DFT results

[GGA-PBEsol] K5CuSb2 (space group R-3m), Ni(Cu) center, 1 in 4: substitution energy = 0.77 eV
[GGA-PBEsol] CaB2H8 (space group P42/m), Y substituting for Ca, 1 in 4: substitution energy = 1.38 eV